DFT results

Formula  Symmetry  System  Method  Remark  Result
amorphous SiO₂ with 4.1 OH per 100 Å² of surface  -  reaction O-H* + MoO2Cl2 → O-MoO2Cl* + HCl at a full inhibitor layer of butyltrihydroxysilane (bound by Si(nBu)(OH)3 + H* → SiC4H11O2* + H2O; 2.8 per nm²), lateral cell area 1.45 nm², under 10 Pa of gas  transition-state theory on HSE06-D3(BJ)//r²SCAN+rVV10  not checked against measurements; an unconfirmed saddle; one patch of a glass that a learned potential made; the separated products may be too high; the slab has a lower form; with estimated vibrations  log10 of the net rate per site in s⁻¹ at 250 °C, ignoring competing reactions -3.5; log10 of the net rate per site in s⁻¹ at 400 °C, ignoring competing reactions -2.9; log10 of the net rate per site in s⁻¹ at 550 °C, ignoring competing reactions -2.5
surface decomposition of SiICH₂CHCH₂* to SiCH₂CHCH₂* + I* on the Si termination of CoSi₂(111)  -  -  optB88-vdW//rev-vdW-DF2  not checked against measurements  reaction energy at infinite separation of the adsorbed species -0.16 eV
one N atom replacing one O atom in amorphous In-Ga-Zn oxide (In:Ga:Zn atomic ratio 3:2:1)  -  -  r2SCAN meta-GGA  a learned potential made the glass; not checked against measurements, and a related check on crystals missed  standard deviation among sites of the thermodynamic charge transition level (+1/-1) 0.25 eV; site-to-site spread (1σ) in the (+1/-1) defect level position above Ev 0.24 eV
cubic Al₃Sc (scandium trialuminide)  #221  suspended (110)-oriented film, 1.88 nm in thickness,, 13 atomic layers thick, Al-terminated top and bottom, current in the [11̄0] direction at 300 K  RPBE on rescaled r²SCAN geometries  not checked against measurements  ballistic conductance per unit width for a Fermi level shift of -0.2 eV 9.06 G₀/nm; ballistic conductance per unit width for a Fermi level shift of -0.1 eV 9.59 G₀/nm; ballistic conductance per unit width for a Fermi level shift of +0.1 eV 10.5 G₀/nm; ballistic conductance per unit width for a Fermi level shift of +0.2 eV 11.1 G₀/nm